First-principles data

* HgTl4S2 (space group P-1), (100) surface, 15.5 Å film: vdW-DF-C09 (remark: doubtful: it includes the strain energy of another functional's geometry) surface energy 0.35 J m⁻²
* Ge1 Pd4 (space group Cmmm, No. 65), (100) surface plane, 6.0 Å film: r2SCAN mean NN distance 2.462 angstrom, geometric slab thickness excluding atomic radii 4.059 angstrom, minimum nearest-neighbour distance 2.449 angstrom
* C2 Ga1 Nb4 P1 (space group P6̄m2, No. 187), neutral vacant C site (VC), 32-atom cell: HSE12 density of states within about 0.4 eV of the Fermi energy 0.275 states/eV per atom
* Cr1 Mo1 Sc2 (space group P4mm, No. 99): PBEsol density of states within about 0.4 eV of the Fermi energy 1.017 states/eV per atom
* Co1 Mn1 S4 V1 (space group Cm, No. 8): r2SCAN (remark: doubtful) formation energy referenced to the C2/m phases of CoV₂S₄ and CoMn₂S₄ -15.89 meV atom⁻¹, isotropic Poisson ratio (VRH) 0.249, longitudinal wave speed c_L in a polycrystal 5.023 km s⁻¹, transverse wave speed c_T in a polycrystalline solid 2.904 km s⁻¹, Debye temperature Θ_D from the average sound velocity 383.0 K
* Cl2 K1 (space group C2/m, No. 12), (010) surface plane, 8.6 Å film: TASK calculated E_gap 2.71 eV
* Fe3C-type Pt₃Si: BLYP density of states within about 0.4 eV of the Fermi energy 0.308 states/eV per atom
* Ir1 La2 (space group P3̄m1, No. 164), (101̄0) surface plane, 10.9 Å film: r2SCAN surface energy 0.90 J m⁻²
* Al2 Te5 (space group C2/m, No. 12): r²SCAN+rVV10 calculated largest gap near E_F 1.171 eV, calculated occupied-unoccupied gap 1.171 eV
* Au1 Cu1 Pd6 V1 (space group Cm, No. 8): PBEsol avg. distance from Au to its 12 NNs 2.747 angstrom, avg. distance from Cu to its 12 NNs 2.687 angstrom
* S1 Se9 Sn3 Ti2 (space group P1, No. 1), neutral vacant Se site (VSe) (site 7 of 9), 30-atom cell, from the pure elements: HSE06+D3(BJ) (remark: doubtful: it includes the strain energy of another functional's geometry) E_f 0.98 eV
* YScRhPt (space group P4mm), (110) surface, 11.7 Å film: WC (remark: doubtful) density of states within about 0.2 eV of the Fermi energy 0.549 states/eV per atom